Calculated properties

With DFT (PBE), we obtain for the (110) surface of TaNbC2 in P4/mmm (4.5 Å film) a calculated band gap Eg of 0.00 eV. With DFT (r2SCAN), we obtain for TaPbSe2 in P-6m2 (remark: doubtful) a density of states N(E) averaged over approximately EF ± 0.4 eV of 0.366 states/eV per atom. With DFT (PBEsol), we obtain for the (11-20) surface of aluminium oxide in #160 (7.5 Å film) a γ_surf of 1.66 J/m2. Experiment gives Al2O3 (phase not stated) a mean surface energy of 0.905 J/m² (face). Calculations on a two-dimensional structure of molybdenum(IV) sulfide with SCAN yield a conduction band minimum below the vacuum level of 4.50 eV. Calculations on As substituting for Se (site 5 of 6) in W3MoS2Se6 in Pm (1 in 12) with PBE+D3(BJ) (remark: doubtful: the moment doesn't fit the electron count, so bands are partly filled on this k-mesh) yield a net μ_spin per cell of 0.645 μ_B and a largest single-site spin moment (m_max) of 0.076 μ_B. Calculations on a two-dimensional structure of Ge4S2SeTe in #6 (2 layers) with rev-vdW-DF2 yield a cleavage energy Ecl of 0.46 J/m2. With DFT (PBEsol), we obtain for the (11-20) surface of In3P2As in #156 (8.4 Å film) an average nearest-neighbour interatomic distance of 2.540 angstrom, a film thickness t from the outermost nuclear positions of 7.085 angstrom and a shortest interatomic distance of 2.513 angstrom. With EAM (force field), we obtain for iron palladium in #166 an atomic volume of 13.3 Å^3/atom. Calculations on the (110) surface of tetragonal silicon(IV) sulfide (11.4 Å film) with PBE0@PBE yield a calculated minimum direct band gap of 4.307 eV. With DFT (r2SCAN), we obtain for the (001) surface of alpha-cristobalite silicon(IV) oxide (5.3 Å film) a conduction band minimum below the vacuum level of 4.14 eV. Measurements on SiO2 (amorphous) find an electron affinity of 0.9 eV (298 K). With DFT (PBE), we obtain for Ag substituting for Ni (site 1 of 2) in CoNi3Si8 in Cmmm (1 in 6) a density of states N(E) averaged over approximately EF ± 0.4 eV of 0.280 states/eV per atom. With LAK, we obtain for Hf_{Zr} in CdZrP2 in #156 (1 in 9) a calculated gap between the highest occupied and lowest unoccupied levels of 0.083 eV.